Compound	Space group	Case	Method	Remark	Result
Fe₃OF₅	C2/m, no. 12	at a temperature of 300 K	r2SCAN+U	-	lattice thermal conductivity κL 6.5 W m-1 K-1; phonon thermal conductivity of the isotopically pure crystal 6.5 W m-1 K-1; lattice thermal conductivity including grain-boundary scattering (100 nm grains) 5.1 W m-1 K-1; thermal diffusivity due to phonons 2.2 mm²/s; CV/V 2.96 MJ/(m³ K); specific-heat-weighted anharmonic phonon linewidth in percent of frequency 2.4
BiScTe₃	R3m, no. 160	holes	r2SCAN + spin-orbit coupling	The undoped crystal's own electrons and holes change the coefficient by 10 μV/K or more up to 10¹⁹ per cm³ at 300 K, up to 10¹⁹ at 600 K and up to 10²⁰ at 900 K, and the second set's often at heavier doping and lower temperature too. Those values hang on the gap, and on giving electrons and holes the same relaxation time. r2SCAN usually makes a gap too narrow. HSE06 gives these bands a gap of 0.03 eV	peak thermoelectric power factor per relaxation time at room temperature 5.4 ×10¹⁰ W/(m K² s); peak thermoelectric power factor per relaxation time at 600 K 16 ×10¹⁰ W/(m K² s); peak thermoelectric power factor per relaxation time at 900 K 28 ×10¹⁰ W/(m K² s)